Q: What does r2SCAN give for Pt₄Hf₃Si₄ (Immm)?
A: The bulk resistivity times mean free path along the axis where the product is largest is 79.6 ×10⁻¹⁶ Ω m².

Task: estimate the r2SCAN result for VBaN₂ (Cmce).
Answer: V_zz(Ba) -13.8 ×10²¹ V/m², (V_xx − V_yy)/V_zz at the Ba site 0.27, magnitude of the Ba quadrupole coupling constant 78.7 MHz, position of the highest-frequency peak in the barium NQR spectrum 39.8 MHz, V_zz(V) -5.99 ×10²¹ V/m² and (V_xx − V_yy)/V_zz at the V site 0.86

Q: What does HSE06 give for In2HfF11 (Ibam)?
A: The maximum magnitude of the atomic-sphere moment μ(F) is 0.64 Bohr magnetons.

Q: What does r²SCAN+U give for LaBi3Mn4O12 (Pm)?
A: The La 5d orbital occupancy per atom is 1.2, the mean energy of the filled lanthanum 5d states measured from the valence band edge is -4.04 eV, the La 4f orbital occupancy per atom is 0.2, the mean energy of the filled lanthanum 4f states measured from the valence band edge is -2.97 eV, the Bi 6s orbital occupancy per atom is 1.8 and the mean energy of the filled bismuth 6s states measured from the valence band edge is -9.23 eV.

Q: What does r2SCAN give for AgScGe (Pnma)?
A: The Sc 3d contribution to N(E_F) in states per eV per Sc atom is 0.24, the Ag 4d contribution to N(E_F) in states per eV per Ag atom is 0.016, the Ge 4s contribution to N(E_F) in states per eV per Ge atom is 0.003 and the Ge 4p contribution to N(E_F) in states per eV per Ge atom is 0.026.

Q: What does r2SCAN give for double perovskite IrMgEu₂O₆?
A: The magnetization M is 1.1 μB/atom.

Task: estimate the r2SCAN result for FeCrNb₂ (P4/mmm).
Answer: ΔE_f 0.1 eV/atom

Q: What does r2SCAN give for GaNi₂Mg₃ (Fd3̄m)?
A: The L* (CIELAB colour) is 86, the CIELAB a* (+ red, − green) is -3, the CIE 1976 b* coordinate is 9 and the C*_ab is 9.